formula & space group & system & functional & remark & energy of solution ΔE$_{sol}$ (ZPE not included) [eV] & energy of dissolution (r2SCAN ZPVE included) [eV] \\
\hline
W & Im$\bar{3}$m, cubic & chlorine interstitial, lowest-energy site, Cl coordinated by 4 W, Cl from HCl with H$_2$ released & r2SCAN+rVV10 on rescaled r2SCAN geometries & not checked against measurements & 9.27 & 9.31 \\